DFT results

LiAgC2 in P-6m2, no. 187, (0001) in-plane biaxial strain of +1.5% by GGA-PBEsol → effective mass of electrons 0.31 m_e
YTlSeTe in P-6m2, no. 187 by DFT-LDA → theoretical band gap E_g 0.48 eV
Li4CoN2 in Immm, no. 71 by PET-OMat-S (machine-learned potential) → enthalpy of formation -0.33 eV/atom
HfAu4Hg in C2/m, no. 12 by MACE-MPA-0 (machine-learned potential) (remark: doubtful: it relaxed to a cell whose proportions differ from the given one's by over 8%) → enthalpy of formation -0.27 eV/atom
SrAuSe2 in C2/m, no. 12 by r2SCAN-L (remark: doubtful: the cells may differ in a second way, such as a distortion that only some of them made, so their differences needn't come from the stated change) → volume per atom 27.8 Å³ per atom
ordered TiSSe0.75Te0.25 in P3m1, no. 156 by r2SCAN+rVV10 (remark: doubtful: it includes the strain energy of another functional's geometry) → enthalpy of formation -1.37 eV/atom
Ba2SrSn2O7 in I4/mmm, no. 139, at p = 10 GPa by MS2 (remark: doubtful) → directionally averaged hole effective mass (harmonic mean) 2.515 m_e
Ti3Ru5 in Cmmm, no. 65 by BEEF-vdW (remark: doubtful: it includes the strain energy of another functional's geometry) → enthalpy of formation -0.41 eV/atom
ZnIn4P4Se in R3m, no. 160, (0001) in-plane biaxial strain of +0.8% by DFT-LDA → effective mass of electrons 0.04 m_e
Na3Mn2BiO6 in C2, no. 5 by HSE06 hybrid DFT → enthalpy of formation -1.62 eV/atom
Pd2SnSb in Amm2, no. 38 by PBEsol+DMFT → maximum dynamically screened moment of a d shell in the paramagnetic state 0.024 μB, maximum instantaneous local moment of a d shell 0.704 μB, QP mass enhancement 1.013
SbTeSe3 in P21/m, no. 11 by r2SCAN+D4 → spectral reflectance at 589 nm 37.71 %, n(589 nm) 2.537, k (589 nm) 1.944, n(193 nm) 1.263, k (193 nm) 1.566
CsMg2Zn2As3 in Pmmm, no. 47 by TASK → theoretical band gap E_g 1.83 eV
5H-BaCrO3, using the BaVO3 cell parameters by r2SCAN meta-GGA → avg. NN distance r_NN 2.090 Å, average nearest-neighbor distance at the 6-coordinate Cr site 1.935 Å
NbRu2Zn in Fm-3m, no. 225 by r2SCAN meta-GGA → enthalpy of formation -0.33 eV/atom
MnMoPtNi in Pmmm, no. 47, using the VMoPtNi cell parameters by r2SCAN meta-GGA (remark: doubtful) → magnetization M 0.24 μ_B/atom
PdTe2 in Pa-3, no. 205, at p = 4 GPa by rMS-RPBEl → spectral reflectance at 589 nm 62.24 %, n(589 nm) 2.829, k (589 nm) 3.913, n(193 nm) 1.538, k (193 nm) 1.903
ε-Fe3C, (0001) in-plane biaxial strain of -2.25% by GGA-PBEsol → total energy per atom referenced to zero strain 11.27 meV atom⁻¹, mean in-plane stress σ_∥ (positive = tensile) -8.704 GPa
Hf2Al2C3 in C2/m, no. 12 by DFT-LDA → mean density of states in a window of roughly ±0.2 eV centred on E_F 0.295 states/eV per atom
C6Br4O6Ru2 in C2/m, no. 12, +2.4% [100]/[010] shear strain by GAM → theoretical band gap E_g 2.21 eV
CdAg3 in P63/mmc, no. 194, using the PdAg3 cell parameters by GGA-PBEsol → mean density of states in a window of roughly ±0.2 eV centred on E_F 0.240 states/eV per atom
YTiPd6 in Pmm2, no. 25 by r2SCAN meta-GGA → ρ_calc 9.977 g/cm3, avg. NN distance r_NN 2.759 Å, lattice parameter a 4.500 Å, unit-cell parameter b 5.742 Å, lattice parameter c 4.994 Å, average nearest-neighbor distance at the 12-coordinate Pd site 2.836 Å
Ti3VO8 in Immm, no. 71 by HSE06 hybrid DFT → theoretical band gap E_g 2.34 eV
Cs2RhCl4IBr in I4mm by r2SCAN meta-GGA → mean density of states in a window of roughly ±0.2 eV centred on E_F 0.683 states/eV per atom, spin polarization near the Fermi level -90.59 %, maximum local spin moment 0.483 μB